Calculated properties

Mg on Al's site next to a vacancy of O in alpha-Al2O3 (R-3c) (charge 0, spin 1/2, about C1 symmetry) was studied in PBEsol on HSE06 geometries, where its net spin on all the Al atoms equals 0.50 electrons, its net spin on all the Mg atoms equals 0.17 electrons and its net spin on all the O atoms equals 0.33 electrons.